{"formula": "wurtzite Si0.5Ge0.5", "case": "(11-20) face, slab thickness 3.9 Å, H-passivated", "xc": "r²SCAN", "nucleus-to-nucleus film thickness excluding hydrogen atoms [Å]": 1.909, "d_min (non-H atoms only) [Å]": 2.376}